According to rigid-ion Morse (force field), SrMg2Ti2O7 (Cm) (Cm order with 50% unlike pairs) has a volume of 11.7 Å³ per atom.